Simulation summary

Calculations on Pd$_{i}$ in ordered Ga$_{0.875}$Al$_{0.125}$As (#216) (ordered alloy) with HSE06 (remark: this charge state isn't settled) yield a closest palladium–arsenic distance, charge state +2 of 2.46 Å and a closest palladium–gallium distance, charge state 0 of 2.44 Å. With r2SCAN+rVV10, we obtain for Pd$_{Al}$ in ordered AlSb$_{0.75}$As$_{0.25}$ (#215) (ordered alloy) a closest palladium–arsenic distance, charge state +1 of 2.46 Å, a distance of the Pd atom from the lattice site, charge +1 of 0.25 Å, a closest palladium–arsenic distance, charge state 0 of 2.46 Å, a distance of the Pd atom from the lattice site, charge 0 of 0.27 Å, a closest palladium–arsenic distance, charge state -2 of 2.46 Å and a distance of the Pd atom from the lattice site, charge -2 of 0.14 Å.